{"compound": "kagome-staircase nickel orthovanadate", "method": "hybrid DFT (HSE06)", "E_f [eV per atom]": -2.03}
{"compound": "ordered Ba₀.₆Sr₀.₄TiO₃", "space_group": "C2/m, No. 12", "method": "SCAN", "E_f [eV per atom]": -3.46}